Formula & Symmetry & Case & Theory & Remark & Electron effective mass m* [m0] \\
\hline
CClN & Pmmn & 1.5 GPa & DFT-LDA & - & 0.79 \\
SnCdPb3Te5 & R3m & - & SG4 & - & 0.12 \\
CdRb2GeSe4 & I-4 & [100], [001] shear strain component = +1.5% & r²SCAN & - & 0.33 \\
YAgTe2 & I-42d & - & SCAN & - & 0.99 \\
TlY2CsTe4 & P-6m2 & (0001) plane strained biaxially by +1.2% & GGA-PBEsol & - & 0.50 \\
Pt2TiS6 & R-3 & 1.5 GPa & HSE06+D3 & - & 1.11 \\
BiCd2PS6 & Cmc21 & - & r²SCAN & - & 0.61 \\
C6H17AsN2O5 & P-1 & - & HSE06+D3 & - & 0.81 \\
Al4AsP3S8Se8 & C2 & - & r²SCAN & - & 0.86 \\
α-N & Pa-3 & -3.6% uniaxial strain along [110], other dimensions held & TASK & - & 2.15 \\
Al6Te2Se3S & P3m1 & (0001) plane strained biaxially by -2% & rev-vdW-DF2 & - & 0.42 \\
post-aragonite strontium carbonate & - & - & r²SCAN & doubtful & 2.56 \\